First-principles data

Q: What does DFT (r2SCAN) give for a Zn atom (bonded to 4 O and 1 H; to 5 O without the defect; 2.18 Å from the defect) at an O vacancy holding two H (charge 0; as two H on metals; the missing O was bonded to 1 In, 1 Ga and 1 Zn; nearest metals Ga at 1.9 Å, Zn at 2.3 Å, In at 2.5 Å, Ga at 2.8 Å and Ga at 3.1 Å) in amorphous InGaZnO4 (remark: not checked against measurements; a learned potential made the glass; includes a lasting rearrangement of the glass; with the core hole its sign may differ)?
A: The initial-state Zn 1s binding-energy shift (relative to its element's mean in the defect-free film) is 0.44 eV and the initial-state Zn 1s binding-energy shift (relative to the same atom without the defect) is 0.32 eV.